{"compound": "low-density a-InGaZnO4 (ρ = 4.75 g/cm³)", "system": "O atom (neighbours Ga at 1.84 Å (which has 4 O), Zn at 1.98 Å (4 O), In at 2.11 Å (5 O); 3.14 Å from the defect) at an O vacancy (charge +2; the missing O was bonded to 2 In and 1 Ga; nearest metals In at 2.2 Å, Ga at 2.3 Å, Zn at 2.8 Å and In at 3.3 Å)", "method": "r2SCAN with half a core hole", "remark": "such values missed their lab check; a learned potential made the glass; includes a lasting rearrangement of the glass", "O K-edge absorption onset shift relative to the same atom without the defect [eV]": 0.10, "O K-edge XAS spectral centroid relative to that of the same atom in the absence of the defect [eV]": -0.36}
{"compound": "W substituting for Rh at the Σ5 (310)[001] symmetric tilt grain boundary in CsCl-type RhAl", "system": "one solute atom per 0.84 nm²", "method": "DFT-PBEsol", "remark": "not checked against measurements", "effect of solute on work of separation, per solute atom, Rice-Wang (positive = cohesion-enhancing, negative = embrittling), without solute rearrangement to other surface sites [eV]": 1.58}
{"compound": "In-Ga-Zn oxide (amorphous, 3:1:2 metal atomic ratio)", "system": "H on metal at an O vacancy holding one H (charge -1; with two electrons trapped on metals)", "method": "LAK on r2SCAN geometries", "remark": "such values missed their lab check, which had only other elements; a learned potential made the glass; most sites may ionize in a larger cell; some sites include a lasting rearrangement of the glass; most sites are probably less stable than at charge +1", "absolute ²H quadrupole coupling constant C_Q, averaged over 10 sites [MHz]": 0.063, "²H nuclear quadrupole coupling constant C_Q (absolute value, minimum over 10 sites) [MHz]": 0.038, "magnitude of the ²H NQCC C_Q, highest of 10 sites [MHz]": 0.091, "standard deviation (1σ) of the magnitude of the ²H quadrupolar coupling constant C_Q over 10 sites [MHz]": 0.017, "size of the quadrupole coupling C_Q of ²H (mean over the 3 sites where it's bonded to 2 In) [MHz]": 0.053, "size of the quadrupole coupling C_Q of ²H (mean over the 3 sites where it's bonded to 1 In and 1 Zn) [MHz]": 0.073}
{"compound": "cyclo[CH(SiI3)CHCHCHCH]* ⟶ (Cp)* + SiI3* on NiSi2(111) with Si termination", "method": "harmonic transition-state theory on RPBE//rev-vdW-DF2", "remark": "a lower path, on which other bonds change too, may exist", "base-10 logarithm of the forward reaction rate constant in s⁻¹ at 200 °C": 0.5, "base-10 logarithm of the forward reaction rate constant in s⁻¹ at 300 °C": 3.0, "base-10 logarithm of the forward reaction rate constant in s⁻¹ at 400 °C": 4.8, "log10(k_rev/s⁻¹) at 300 °C, per site at unit coverages": -2.1, "log10 of the reactive sticking probability at 300 °C": -16.4}
{"compound": "bare Pt(111)", "system": "reaction Hf(MeCp)2Me2 → Hf(MeCp)Me2* + MeCp* (Hf(MeCp)2Me2 = dimethylbis(methylcyclopentadienyl)hafnium), 1.07 nm² cell", "method": "RPBE//r2SCAN+rVV10", "remark": "r2SCAN+rVV10 missed its lab check on barriers; a higher saddle may lie on the way; a lower, reacted state exists; crowded by its periodic images; its electronic state is in doubt; the saddle may be that of another motion", "activation energy from the adsorbed state [eV]": 0.47}
{"compound": "bare, unpassivated (001) surface of the C54 polymorph of TiSi2", "system": "surface Si atom (bonded to 2 Si and 4 Ti, and to Si of the adsorbate; level with the adsorbate-free surface's top heavy atom) beside intact adsorbed Si2H6, 0.64 nm⁻² coverage", "method": "r2SCAN on r2SCAN+rVV10 geometries", "remark": "the thin slab distorts; the surface is metastable, as it has a lower form; partly dissociated, with a bond stretched by over 18%; at best metastable, as a reacted form is lower", "Bader effective charge of silicon in the ground state [e]": -0.45, "Si Bader charge (core-hole state, incl. hole charge) [e]": -1.24}
{"compound": "aminated monoclinic HfO2(001) slab (bridging NH2: 3.8 nm⁻², bridging OH: 3.8 nm⁻²) with 1.9 HF nm⁻² adsorbed", "system": "cell area 1.05 nm²", "method": "r2SCAN+rVV10", "remark": "a rebuilt layer, which a real surface needn't reach; from a provisional projection; the starting surface has a lower form", "mean ICOHP of the intact N–Hf back bonds before modification, for surface N bonded to 1 H of the added atoms [eV]": -4.45, "mean ICOHP of the intact N–Hf back bonds after modification, for surface N bonded to 1 added H [eV]": -3.03}
{"compound": "gas-phase reaction MgI2 → MgI + I", "method": "a collision-limit estimate on CCSD(T)//PBE0-D3(BJ)", "remark": "not checked against measurements", "log10 of the upper limit to the high-pressure-limit rate constant (s⁻¹) at 200 °C": -19.3, "log10 of the upper limit to the high-pressure-limit rate constant (s⁻¹) at 300 °C": -13.1, "log10 of the upper limit to the high-pressure-limit rate constant (s⁻¹) at 400 °C": -8.7}
{"compound": "disilicon dinitride oxide", "space_group": "Cmc21", "system": "B_Si–H_i complex, charge -1, spin 1/2, about C1 symmetry, nucleus: O with 1 B at 1.48 Å and 1 Si at 1.60 Å, 2.29 Å from the atom with the most spin", "method": "DFT-HSE06", "remark": "this charge is never the stable one", "spin-up minus spin-down p occupation in the atom's PAW sphere [electrons]": 0.031}
{"compound": "ferroelectric lithium metaniobate", "system": "As_Nb", "method": "DFT-HSE06", "d_min(As–O), q = -2 [Å]": 1.82, "As off-site displacement, q = -2 [Å]": 0.20}
{"compound": "a-Al2O3 with an OH site density of 7.2 sites/nm²", "system": "reaction [C4H7O2]* + MoCl5 → Cl* + [C4H7O2]MoCl4* at a full inhibitor layer of butanoic acid (bound by nPrCOOH + OH* → C4H7O2* + H2O; 4.5 per nm²), supercell area of 1.11 nm²", "method": "optB88-vdW//r2SCAN+rVV10", "remark": "not checked against measurements; in the adsorbed product the ligand only bridges to the surface; one patch of a glass that a learned potential made; the slab has a lower form", "reaction energy from the separated reactants to the adsorbed products [eV]": -0.83}
{"compound": "gas-phase reaction BBr3(PMe3) → BBr3 + PMe3", "method": "ωB97M(2)//PBE0-D3(BJ)", "remark": "this method missed its lab check", "ΔH_diss(298 K) of the bond [kJ mol⁻¹]": 147.9}
{"compound": "Nb/N co-substituted tetragonal ZrO2 of space group P42/nmc, with Nb on 3.12% of cation sites and N on 1.56% of anion sites", "system": "stress-free, Zr31NbO63N SQS supercell, one configuration", "method": "DFT-PBEsol", "remark": "the same calculation in r2SCAN+rVV10 missed its lab check", "energy relative to the polar orthorhombic Pca2_1 phase [meV per formula unit]": 25.1}
{"compound": "gas-phase dissociative ionization e⁻ + Zn(OtBu) → Zn⁺ + OtBu + 2 e⁻", "method": "r2SCAN-D4//ωB97X-D3(BJ)", "remark": "not checked against measurements", "thermochemical onset at 0 K [eV]": 10.80}
{"compound": "In-Ga-Zn oxide (amorphous, 2:1:2 metal atomic ratio)", "system": "O atom (bonded to 2 In and 1 Ga at 1.82 to 2.11 Å), quenched structure 4, no defects", "method": "HSE06 on r2SCAN geometries", "remark": "such values missed their lab check; a learned potential made the glass", "¹⁷O QCC (C_Q) [MHz]": 5.04}
{"compound": "bcc molybdenum", "system": "Pd_Mo", "method": "RPBE", "remark": "the same calculation in PBEsol missed its lab check", "Ω_rel [Å³]": -0.2, "rate of change of formation energy with (110) in-plane biaxial tensile strain [meV/%]": 3, "dE_f/dε (uniaxial stress ∥ [100], tensile ε > 0) [meV/%]": 2}
{"compound": "polar orthorhombic (Pca21) Hf0.5Zr0.5O2 with La on 6.25% of the cation sites and Ta on 6.25% of the cation sites", "system": "stress-free, one quasi-random Hf14Zr14La2Ta2O64 cell, uniform polarization reversal through the tetragonal structure", "method": "DFT-PBEsol", "remark": "not checked against measurements", "activation barrier for ferroelectric switching [meV per formula unit]": 38.1, "end-point energy difference of the switching path (final minus initial) at fixed dopant arrangement [meV per formula unit]": -6.2, "Psp (half the switching charge along c) [μC/cm2]": 51.9}
{"compound": "molybdenum mononitride", "space_group": "Pnma", "system": "Si solute, element-rich limits at μi = μi(pure element) or where a vacancy formation energy reaches zero, other compounds neglected", "method": "DFT-r2SCAN", "remark": "this method missed its lab check; the perfect host can distort, which makes this less sure; may not be converged with the cell's size; this route is in doubt", "equilibrium activation energy Q for diffusion via Mo vacancies in the Mo-rich limit, measured from its lowest-energy site [eV]": 3.03, "equilibrium activation energy Q for diffusion via Mo vacancies in the N-rich limit, measured from its lowest-energy site [eV]": 2.01}
{"compound": "Ag(111) + 13.9 Cl/nm² (adsorbed on the bare surface)", "system": "cell area 0.86 nm²", "method": "r2SCAN+rVV10", "remark": "a rebuilt layer, which a real surface needn't reach; from a provisional projection", "ICOHP prior to modification, averaged over the intact Ag–Ag back bonds of a lifted surface Ag that ends up bound to 4 added Cl [eV]": -0.67, "avg. ICOHP, intact back bonds to Ag (modified surface, lifted surface Ag bonded to 4 added Cl) [eV]": -0.30}
{"compound": "pair of neutral Tc atoms in vacuum", "system": "head-on approach along the lowest potential curve found, at the stated c.m. energy", "method": "scalar-relativistic r2SCAN", "remark": "not checked against measurements", "minimum interatomic separation R_min in a collision at 1000 eV [Å]": 0.679, "minimum interatomic separation R_min in a collision at 3000 eV [Å]": 0.4812}
{"compound": "CuAl2", "space_group": "I4/mcm", "system": "O trapped at a vacancy of Al, O next to 3 Al, including the vacancy's formation, O taken from H2O with release of H2, removed Al referred to the pure element", "method": "PBEsol on rescaled r2SCAN geometries", "remark": "not checked against measurements", "solution energy E_sol excluding zero-point energy [eV]": 0.11, "solution energy including r2SCAN zero-point energy [eV]": -0.10}
{"compound": "homogeneous gas reaction RhCl(CO)2 + H → Rh(CO)2 + HCl (abstraction by H)", "method": "ωB97M-V//ωB97X-D3(BJ)", "remark": "this method missed its lab check on transition metals' reaction enthalpies", "ΔH_rxn at 298 K [kJ mol⁻¹]": -79.4, "reaction Gibbs energy ΔrG at 100 °C and 1 bar [kJ mol⁻¹]": -90.7, "reaction Gibbs energy ΔrG at 200 °C and 1 bar [kJ mol⁻¹]": -93.4, "reaction Gibbs energy ΔrG at 300 °C and 1 bar [kJ mol⁻¹]": -95.8, "reaction Gibbs energy ΔrG at 400 °C and 1 bar [kJ mol⁻¹]": -98.1}
{"compound": "the reaction SiH2I* → SiHI* + H* on Mo/Si-terminated tetragonal MoSi2(110)", "method": "optB88-vdW//rev-vdW-DF2", "remark": "the same calculation in rev-vdW-DF2 missed its lab check", "activation barrier relative to the adsorbed reactant [eV]": 0.32}
{"compound": "the reaction CHC(O)O* → CHCO* + O* on Cu(111)", "method": "optB88-vdW//rev-vdW-DF2", "remark": "the same calculation in rev-vdW-DF2 missed its lab check", "activation barrier relative to the adsorbed reactant [eV]": 0.36}
{"compound": "second transition state in the aqueous cleavage of the Si-N bond of Si(NH2)3-N(SiH3)2 (a cluster model of silicon nitride) by water (helped by F⁻)", "system": "3 further explicit waters, etchant at 1 mol/L, associative path; at this point: Si-N breaks and 2 H transfers", "method": "ωB97M-V/SMD//B3LYP-D4", "Wiberg bond index (WBI) for the Si-N bond to the departing group": 0.39, "intrinsic atomic orbital (IAO) charge on the Si center [e]": 1.72, "IAO partial charge of the leaving nitrogen atom [e]": -1.16}
{"compound": "neutral In atom interacting with a neutral Re atom in vacuum", "system": "lowest-energy state found, with respect to the isolated atoms", "method": "scalar-relativistic ωB97M-V", "remark": "not checked against measurements", "pair interaction energy at an interatomic distance of 0.4 Å [eV]": 8130.2, "pair interaction energy at an interatomic distance of 0.45 Å [eV]": 5616.5, "pair interaction energy at an interatomic distance of 0.5 Å [eV]": 3997.4, "pair interaction energy at an interatomic distance of 0.6 Å [eV]": 2179.8, "pair interaction energy at an interatomic distance of 0.7 Å [eV]": 1249.4, "pair interaction energy at an interatomic distance of 0.8 Å [eV]": 732.8}
{"compound": "an isolated pair of neutral V atoms", "system": "lowest electronic state found, classical scattering by the repulsive part of the potential, by centre-of-mass energy", "method": "scalar-relativistic ωB97M-V", "remark": "not checked against measurements", "cross section for momentum transfer at an energy of 100 eV [Å²]": 2.81, "cross section for momentum transfer at an energy of 300 eV [Å²]": 1.77, "cross section for momentum transfer at an energy of 1000 eV [Å²]": 0.979, "cross section for momentum transfer at an energy of 3000 eV [Å²]": 0.478}
{"compound": "HfO2 on the In-terminated InP(001) surface", "system": "mean line of the regular P atoms inside the InP in a stack", "method": "r2SCAN ΔSCF on HSE06 geometries", "remark": "one small model of the interface", "P 2p3/2 XPS binding energy from the valence-band edge of InP, calibrated with one measured peak [eV]": 127.83}
{"compound": "atomic F adsorbed on GaN(0001), with H on three in four of the top Ga atoms", "system": "adsorbate density 0.95 nm^-2", "method": "r2SCAN+rVV10", "remark": "a self-trapped state could be lower; the gap nearly closes, so it's sensitive to the cell and method; the slab has an unscreened polarization field; at best metastable, as a reacted form is lower in r2SCAN+rVV10", "surface deformation energy [eV]": 0.59, "interaction term of the adsorption energy, with adsorbate and surface in their deformed geometries [eV]": -3.62, "nonlocal dispersion contribution to the adsorption energy [eV]": -0.07, "change in zero-point energy upon adsorption [eV]": 0.05, "maximum harmonic frequency of the adsorbate [cm-1]": 650}
{"compound": "rearranged form of bare β-Ga2O3(010), after adsorbing 14.6 H per nm²", "system": "reaction 1/2 H2(g) → H(surface), 1.37 nm² cell", "method": "rev-vdW-DF2//r2SCAN+rVV10", "remark": "not checked against measurements; a rebuilt layer, which a real surface needn't reach", "mean energy of reaction for building up this coverage from zero [eV]": -0.35, "mean ΔE_rxn from 10.2 nm⁻² up to this coverage [eV]": -0.02}
{"compound": "the gas-phase reaction BH2Et → BH2 + Et", "method": "PBE0-D3(BJ)", "B-C internuclear distance to the outgoing ligand in the undissociated reactant [Å]": 1.548, "total Wiberg-Mayer bond index to the leaving ligand": 1.08, "relaxed force constant (1/compliance constant) of the scissile bond [N/m]": 377, "Bader fragment charge of the leaving ligand before dissociation [e]": -0.65, "ΔE_elec for dissociation into unrelaxed fragments [kJ mol⁻¹]": 483}
{"compound": "titanium(III) nitride", "space_group": "Fm-3m", "system": "suspended 0.63 nm diameter [111]-oriented nanowire, 24-atom Ti12N12 repeat unit", "method": "RPBE on rescaled r2SCAN geometries", "DOS at EF [states/(eV atom)]": 0.590}